First-principles data

With r2SCAN, we obtain for Sr2Rh2Ir in Immm an average QTAIM atomic volume of Sr of 18.7 Å^3, an average QTAIM atomic volume of Rh of 23.4 Å^3 and an average QTAIM atomic volume of Ir of 27.9 Å^3.

With r2SCAN, we obtain for Bi2 Sc6 V1 in P$\bar{6}$2m a Bader partial charge averaged over Sc sites of 1.21 e, a Bader partial charge averaged over V sites of -3.16 e and a Bader partial charge averaged over Bi sites of -2.05 e.

With r2SCAN, we obtain for Bi1 O12 Y6 in R$\bar{3}$ an electron mass m* in the basal (ab) plane of 6.7 m_0 and a m$_e$*[001] of 11 m_0.

With r2SCAN, we obtain for Ga7 Pt4 Y3 in C2/m a 4d-projected local density of states at the Fermi level per eV per yttrium atom of 0.62, a 5d-projected local density of states at the Fermi level per eV per platinum atom of 0.23, a 4s-projected local density of states at the Fermi level per eV per gallium atom of 0.046 and a 4p-projected local density of states at the Fermi level per eV per gallium atom of 0.36.

Calculations on Co1 F6 Na1 in R$\bar{3}$m with r2SCAN+U yield a highest spin moment in any atom-centred sphere of 1.52 Bohr magnetons.

With r2SCAN + spin-orbit coupling, we obtain for Br12 Cs4 Sn3 Sr1 in Im$\bar{3}$m a valence-band spin splitting Δ$_v$ of 0.00 meV, a spin-splitting coefficient α$_{VB}$ of 0.00 eV Å, a spin-orbit split-off energy of the conduction band of 0.37 eV, a spin splitting of the conduction band of 0.00 meV and a spin-splitting coefficient α for conduction electrons of 0.00 eV Å.

Calculations on Li6CdPb in R-3m with r2SCAN yield a reflection dip wavelength λ$_{dip}$ of 460 nm and a R at the reflectance dip of 27 %.

Calculations on Cs2SnSb2 in Ibam with r2SCAN+rVV10 yield a formation energy per atom of -0.52 eV/atom.

With r2SCAN, we obtain for Co2 La8 N1 in C2/m a N 2p electron count per atom (filled states) of 3.9 and an occupied N 2p band center relative to the Fermi level of -3.25 eV.

With r2SCAN+rVV10, we obtain for Br8 Cs1 Rb1 Tl2 in I$\bar{4}$ a Tl 6p electron count per atom (filled states) of 1.4, a Br 4p electron count per atom (filled states) of 5.4 and a Br 4p-band center vs. VBM (occupied states) of -0.94 eV.

Calculations on Au1 Ca1 Sc1 Sn1 in F$\bar{4}$3m with r2SCAN yield a DOS(E$_F$) of 0.46 per eV per atom.

With r2SCAN+rVV10, we obtain for K2NaBiBr6 in P21/c a formation energy per atom of -1.51 eV/atom.

With r2SCAN shifted to the HSE06 gap, we obtain for Bi2 O9 Se2 in P$\bar{1}$ a n(0) of 1.98, an electronic contribution to the dielectric constant of 3.91, a refractive index at 589 nm of 2.02, an optical anisotropy Δn in the long-wavelength limit of 0.024, a birefringence value (Δn) at λ = 589 nm of 0.029 and an Abbe number V$_d$ of 29.

With r2SCAN, we obtain for CaCu2In in Pmma a real part of the relative permittivity at 633 nm of -9.9 and an absorptive part ε$_2$ of the complex permittivity for 633 nm light of 14.

Calculations on Pt3 Si4 in C2/m with r2SCAN yield a 5d-projected local density of states at the Fermi level per eV per platinum atom of 0.19 and a 3p-projected local density of states at the Fermi level per eV per silicon atom of 0.26.

Calculations on Se2 Y1 in Immm with r2SCAN+rVV10 yield a density ρ of 5.39 g cm⁻³.